DFT results

Task: estimate the rev-vdW-DF2 result for HCl(ads) + O(ads) → OH(ads) + Cl(ads) on Si-terminated TaSi2(10-12) (remark: the surface itself rearranges).
Answer: Cl-H distance in the transition state (breaking bond) 1.65 Å, H-O distance in the transition state (forming bond) 1.16 Å, magnitude of the transition state's imaginary frequency (rigid slab) 115 cm-1, net Bader charge on the adsorbate in the transition state -1.44 e and zero-point correction to the forward barrier 0.00 eV